| Formula | Space group | System | Functional | Remark | ⁹³Nb isotropic hyperfine coupling constant [MHz] |
|---|---|---|---|---|---|
| monoclinic HfO$_2$ | P2$_1$/c | silicon substitutional on hafnium neighboring a niobium substitutional on hafnium, charge -2, spin 1/2, about C1 symmetry, nucleus: Nb with 7 O at 2.09 to 2.30 Å, part of the defect and with the most spin | HSE06 hybrid DFT | transition-metal guests' couplings missed their lab check; may be spin-contaminated; much of the isotropic part may be the PAW potential's error; the PAW potential put a test molecule's isotropic part far off; the orbital term is left out, and may be large | -521 |